Simulation summary

Within r2SCAN+rVV10, rhombohedral KCmS<sub>2</sub> (R-3m) is found to have a hole mass (in the ab plane) of 0.62 m_e and a hole mass (along c) of 3.9 m_e. Within r2SCAN, orthorhombic MoMn<sub>2</sub>B<sub>4</sub> (Immm) is found to have a unscreened plasma energy of free electrons of 4.61 eV, a least unscreened plasma energy over polarisations of 4.20 eV, a sunlight absorbed by an opaque piece of 43 %, a daylight through a 10 nm film of 21 %, a width of hyperbolic range of 0.00 eV and a mean interband ε2 from 800 to 2500 nm of 33. Within r2SCAN, Mg2CoGe (P63/mmc) is found to have a shear modulus of 60.9 GPa, a Young's modulus of 147 GPa, a Poisson ratio of 0.21, a density of 4.62 g/cm³, a hydrostatic bulk modulus of 75.3 GPa and a universal anisotropy index of 0.53. Within r2SCAN, tetragonal Mg<sub>2</sub>CrRh<sub>5</sub>B<sub>2</sub> (P4/mbm) is found to have an elastic constant (C11) of 279 GPa, an elastic constant (C12) of 142 GPa, an elastic constant (C13) of 113 GPa, an elastic constant (C33) of 379 GPa, an elastic constant (C44) of 94.5 GPa and an elastic constant (C66) of 84.5 GPa. orthorhombic Ru<sub>5</sub>Rh<sub>7</sub> (Cmmm) was studied in r2SCAN, where its volume equals 13.6 Å³/atom. monoclinic Sr<sub>2</sub>PtGe<sub>2</sub> (C2/m) was studied in r2SCAN, where its mean Bader basin volume (Sr) equals 20.1 Å³, its mean Bader basin volume (Pt) equals 30.6 Å³ and its mean Bader basin volume (Ge) equals 29.1 Å³. Within r2SCAN, monoclinic Hf<sub>4</sub>Ni<sub>2</sub>Ga<sub>5</sub> (P2/m) is found to have a states at the Fermi level of 0.43 per eV per atom. orthorhombic LaPdIn<sub>4</sub> (Cmcm) was studied in r2SCAN, where its mean Bader basin volume (La) equals 24.4 Å³, its mean Bader basin volume (Pd) equals 22.0 Å³ and its mean Bader basin volume (In) equals 24.6 Å³. orthorhombic La<sub>2</sub>MgZnTe<sub>5</sub> (Cmc2<sub>1</sub>) was studied in HSE06, where its computed least direct gap equals 1.57 eV, its computed band gap with spin-orbit coupling equals 1.13 eV and its computed least direct gap with spin-orbit coupling equals 1.30 eV. Within r2SCAN, orthorhombic Mg<sub>2</sub>Ag<sub>5</sub>Ga (Pbam) is found to have a volume of 17.3 Å³/atom. orthorhombic C<sub>7</sub>H<sub>7</sub>IO (Pca2<sub>1</sub>) was studied in r2SCAN+rVV10 shifted to the HSE06 gap, where its onset of direct absorption at 1 per μm equals 4.40 eV, its computed onset above band gap equals 0.00 eV, its onset of direct absorption at 10 per μm equals 4.56 eV, its direct absorption at 589 nm equals 0.00 per μm and its efficiency of an ideal solar cell 0.5 μm thick by direct absorption equals 0.0 %. Within r2SCAN+rVV10, the 99Ru Mössbauer spectrum of monoclinic AgRuF<sub>7</sub> (P2<sub>1</sub>/c) is found to have an isomer shift against Ru metal (Ru) of 0.06 mm/s, a quadrupole coupling (Ru) of -0.26 mm/s, a field gradient Vzz (Ru) of -3.40 ×10²¹ V/m² and a field gradient's asymmetry (Ru) of 0.20.